- triclinic Al₁₃Ge₂P₁₀Sb₅ in P1, middle pair: SevenNet-l3i5 (machine-learned potential) interaction energy of the pair (negative for attraction) 0.008 eV
- cubic Ra₂CaWO₆ in Fm3̄m: DFT-PBEsol formation energy -2.87 eV per atom
- cubic Mg₃N₂ in Ia3̄, Fe dopant on a Mg site (Fe_Mg), 1 in 24: PET-OMat-S (machine-learned potential) substitution energy 2.21 eV
- tetragonal RuPtGa₂ in P4/mmm, neutral Ru vacancy (V_Ru), 32-atom cell, from the pure elements: DFT-PBEsol formation energy 0.77 eV
- monoclinic GaAlSe₃ in C2/m: r2SCAN+D4 hole mass (harmonic mean over directions) 1.206 m_e
- orthorhombic CaPdAuAl₂ in Fmm2: PET-MAD-S 1.6 (machine-learned potential) volume 19.7 Å³ per atom
- hexagonal Mg₃Y₃Au₂Ga in P6̄2m: DFT-HSE06 (remark: doubtful) density of states within about 0.2 eV of the Fermi level 0.509 states/eV per atom
- rutile-type IrO₂: SCAN density of states within about 0.4 eV of the Fermi level 0.463 states/eV per atom
- Ta2Cr in I4/mmm, (001) surface, 9.7 Å film: OFR2 density of states within about 0.2 eV of the Fermi level 0.758 states/eV per atom
- hexagonal MgYAl in P6̄2m: DFT (LDA) (remark: doubtful: it includes the strain energy of another functional's geometry) formation energy -0.33 eV per atom
- monoclinic KLiCd₃O₄ in Cm: SevenNet-0 (machine-learned potential) shear modulus (Hill average) 24.26 GPa, Young's modulus (Hill average) 64.18 GPa, Poisson's ratio (Hill average) 0.323
- tetragonal Nb₃Ru₅B₂ in P4/mbm, neutral Nb vacancy (V_Nb) (8-fold site), 40-atom cell, from the pure elements: DFT-r2SCAN (remark: doubtful) formation energy 3.05 eV
- monoclinic ScSbSeTe₂ in C2/m, neutral Se vacancy (V_Se) (next to 6 Sc), 30-atom cell: rVV10 (remark: doubtful: it relaxed to a cell whose proportions differ from the given one's by over 8%) density of states within about 0.4 eV of the Fermi level 0.311 states/eV per atom
- orthorhombic MnZn₂N₃ (100) surface in Cmc2₁, 9.4 Å film: r2SCAN+rVV10 (remark: not the ground state; doubtful: it includes the strain energy of another functional's geometry) surface energy 1.39 J/m²
- V2Mo13 in P-1, (001) surface, 12.7 Å film: DFT-r2SCAN work function 3.75 eV
- tetragonal TiRh₅Zn₂ (100) surface in I4/mmm, 5.9 Å film: MACE-MPA-0 (machine-learned potential) surface energy 1.99 J/m²